DFT results

ωB97M-V//ωB97X-D3(BJ) gives the gas-phase dissociation ZnF(acac)⁻ → Zn(acac) + F⁻ (acac: acetylacetonato) (remark: not checked against measurements) a ΔE$_{diss}$(0 K) of 2.49 eV.

ωB97M-V//ωB97X-D3(BJ) gives gas-phase elimination of an atomic chlorine anion from WCl$_2$(OH)⁻ to leave WCl(OH) (remark: not checked against measurements; a ground state's spin is unsure) a ΔE$_{diss}$(0 K) of 1.80 eV.